binary-encounter-Bethe (BEB) theory on G0W0 levels//ωB97X-D3(BJ) run on gaseous W(CO)(PH3), name: carbonyl(phosphine)tungsten (remark: not checked against measurements) finished: electron-impact TICS at 50 eV = 16.9 Å², electron-impact TICS at 70 eV = 17.1 Å², electron-impact TICS at 100 eV = 16.1 Å², electron-impact TICS at 200 eV = 12.3 Å², electron-impact TICS at 500 eV = 7.09 Å², electron-impact TICS at 1000 eV = 4.26 Å²
r²SCAN+rVV10 on rev-vdW-DF2 geometries run on bare (111)-oriented rhodium surface, ordered monolayer of the alcohol C12H26O (R-OH → RO* + ½ H2, R = dodecyl), 4.02 molecules per nm², 1 per cell (remark: not checked against measurements) finished: reaction energy per molecule relative to the uncoated surface and gas-phase molecules (negative = favorable) = -1.46 eV, work function of the bare surface = 5.24 eV
PBEsol run on Mn substituting for Mo at the coincidence interface of tetragonal MoSi2(110) with Ti-terminated TiN(111), one solute atom per 0.71 nm², matched at 4:9 surface cells, rotated by 0.1°, TiN strained by 0.9% and 0.6% (remark: the same calculation in r2SCAN missed its lab check; an idealized interface, with no sites tried inside the TiN; the conductor would break within itself first) finished: Δ(2γ_int) per solute atom in the Rice-Wang model, solute on the TiN fracture surface (negative = embrittling) = 2.49 eV
r²SCAN ΔSCF on r²SCAN+rVV10 geometries run on La2O3(0001) (hexagonal, hydroxylated, 10.0 OH/nm²), O atom (bonded to H and C, and to La of the surface; donating an H bond to O) of intact adsorbed hexafluoroacetylacetone (enol), coverage 0.83 per nm² (remark: not checked against measurements; one of several forms of this termination; the surface is metastable, as it has a lower form; a bond of the surface opens; a little less sure, as it converged slowly) finished: O 1s binding energy shift referenced to the O bonded to H and C in gas-phase Hhfac = -4.21 eV, final-state (screening) part of the O 1s shift (relative to O bonded to H and C in gaseous Hhfac) = -1.19 eV
RPBE//rev-vdW-DF2 run on the reaction CH3CH2OH* → CH2CH2OH* + H* on Ru(0001) precovered with 1.3 hfac per nm², 1.59 nm² cell, hfac: hexafluoroacetylacetonate (remark: the clean surface's cell may differ in width) finished: TS energy shift, covered minus clean surface, gas-referenced = -0.21 eV
r²SCAN+rVV10 run on OH-terminated bixbyite In2O3(111) with a bridging OH density of 3.4 nm⁻², C atom (in C9H17N2Zr; bonded to 3 H and N; 0.9 Å above the adsorbate-free surface's top heavy atom) of the adsorbed product of the step O-H* + ZrCp(NMe2)3 → O-Zr(C5H5)(NMe2)2* + HNMe2, coverage 0.56 per nm² (remark: the product may have lower forms) finished: internuclear distance of the carbon-hydrogen bond = 1.10 angstrom, internuclear distance of the carbon-nitrogen bond = 1.47 angstrom
r2SCAN run on Re at the coincidence-site interface formed by joining Mo(110) to Ti(0001), one solute atom per 1.05 nm², matched at 15:14 surface cells, rotated by 0.4°, Ti strained by 1.4% and -0.6% (remark: not checked against measurements; an idealized interface, with no sites tried inside the Ti; the partner has distorted; a lower, rearranged form isn't counted; may depend strongly on the coverage; the host has moments that may be an artifact) finished: segregation energy E_seg^surf for the Ti free surface exposed by fracture, measured from a substitutional bulk Mo site (< 0 if bound) = 0.77 eV
HSE06 at r²SCAN's lattice run on zinc blende gallium arsenide (No. 216), vacancy on the As sublattice complexed with N at the As position (VAs–NAs), charge +3, Cs symmetry, local vibrational mode: the highest of 3, mainly a stretch of Ga-N finished: harmonic vibrational frequency (64-site supercell, single k-point) = 550 cm-1